Simulation summary

Al11CrLa (C2/m, #12)
functional: DFT-r2SCAN
magnetic moment: 0.00 Bohr magnetons per atom

FeCuBr2Cl2 (C2, #5)
functional: r²SCAN+U+rVV10
magnetic moment: 0.00 Bohr magnetons per atom

BiSn2Ca8 (C2/m, #12)
functional: DFT-r2SCAN
magnetic moment: 0.00 Bohr magnetons per atom

Cr3Ni3Li4Te2O16 (Cm, #8)
functional: r²SCAN+U
magnetic moment: 0.05 Bohr magnetons per atom

ZnPt8Ni2 (C2/m, #12)
functional: DFT-r2SCAN
magnetic moment: 0.33 Bohr magnetons per atom

C6H10Br2Cl2CuN8 (P21/c, #14)
functional: r²SCAN+rVV10
magnetic moment: 0.03 Bohr magnetons per atom

Pd14VMg (P4/mmm, #123)
functional: DFT-r2SCAN
magnetic moment: 0.03 Bohr magnetons per atom

CuCaF4 (Cmc21, #36)
functional: DFT-r2SCAN
magnetic moment: 0.00 Bohr magnetons per atom

Rb3Sc2UTe6 (C2/m)
functional: r²SCAN+rVV10
magnetic moment: 0.25 Bohr magnetons per atom

RuNiKCl6 (P312, #149)
functional: r²SCAN+U+rVV10
magnetic moment: 0.00 Bohr magnetons per atom

MgMnO3 (Pnma)
functional: r²SCAN+U
magnetic moment: 0.00 Bohr magnetons per atom

C8H6CuN8 (C2/c, #15)
functional: r²SCAN+rVV10
magnetic moment: 0.04 Bohr magnetons per atom

Hf3FeIr2 (Cmmm)
functional: DFT-r2SCAN
magnetic moment: 0.25 Bohr magnetons per atom

TiInBa2Se5 (Cmc21, #36)
functional: r²SCAN+rVV10
magnetic moment: 0.00 Bohr magnetons per atom

TaEuNa5As4 (Cc, #9)
functional: r²SCAN+rVV10
magnetic moment: 0.64 Bohr magnetons per atom

Co4MgLa8 (C2/m, #12)
functional: DFT-r2SCAN
magnetic moment: 0.00 Bohr magnetons per atom